Q: What does GAM give for Ti5TaC4Si2 (P3m1) (remark: doubtful: it includes the strain energy of another functional's geometry)?
A: The formation energy is -0.4 eV/atom.

Task: estimate the PET-MAD-S 1.6+D3(BJ) (machine-learned potential) result for radium sulfide (P63/mmc).
Answer: volume 35 Å³/atom